r2SCAN meta-GGA predicts that a (061)-oriented surface of B2Fe2Ge (Cmmm, no. 65) has a surface energy per unit area of 0.69 J/m2.
r2SCAN meta-GGA predicts that a (210)-oriented surface of Cu5La6Sb8 (P2221, no. 17) has a surface energy per unit area of 0.91 J/m2.
r2SCAN meta-GGA predicts that a (210)-oriented surface of titanium monosilicide (Pnma, no. 62) has a surface energy per unit area of 1.87 J/m2.
r2SCAN meta-GGA gives a (100)-oriented surface of scandium aluminate (C2/m, no. 12) a surface energy per unit area of 0.69 J/m2.
r2SCAN meta-GGA predicts that a (0001)-oriented surface of Hf6In3N4 (P-6m2, no. 187) has a surface energy per unit area of 0.78 J/m2.
r²SCAN+U gives the (101) surface of Cu2Sc2O5 (Pna21) (remark: may be polar) a surface energy per unit area of 1.42 J/m2.
r²SCAN+rVV10 gives a (010)-oriented surface of AsCuTe (Pnma, no. 62) a surface energy per unit area of 0.53 J/m2.
r2SCAN meta-GGA gives a (114)-oriented surface of defect chalcopyrite Al2HgS4 a surface energy per unit area of 0.64 J/m2.